Simulation summary

TiCl2(NH3)⁻(g) → TiCl(NH3)⁻(g) + Cl(g) by ωB97M-V//ωB97X-D3(BJ) (remark: not checked against measurements; a ground state's spin is unsure; spin-contaminated) -> D(0 K) 5.00 eV